## CdZn₄Te₄S in I4̄
DFT-LDA results
hole mass (harmonic mean over directions): 0.212 m_e
shear modulus (Hill average): 25.21 GPa
Young's modulus (Hill average): 65.97 GPa
elastic constant C11: 85.57 GPa
elastic constant C12: 40.08 GPa

## CdZn₄O₅ in C2/m
GGA-PBEsol results
remark: doubtful
hole mass (harmonic mean over directions): 0.776 m_e

## AgGa₄AlS₈ in P4̄2m
TM results
remark: doubtful: the cell isn't fully relaxed
hole mass (harmonic mean over directions): 1.100 m_e

## ZnGa4As4S in R3m
AM05 results
hole mass (harmonic mean over directions): 0.110 m_e

## Pb₄HgS₂Se₃ in R3m
vdW-DF2 results
remark: doubtful: the gap is so narrow that the bands may be inverted
hole mass (harmonic mean over directions): 0.689 m_e

## ZnGeN₂ (zinc germanium nitride) in R3̄m
mBEEF results
hole mass (harmonic mean over directions): 0.630 m_e

## Sr₃Sb₂O₈ in R3̄m
vdW-DF2 results
remark: doubtful
hole mass (harmonic mean over directions): 2.603 m_e

## Al3PAs2 in I-4m2
WC results
hole mass (harmonic mean over directions): 0.268 m_e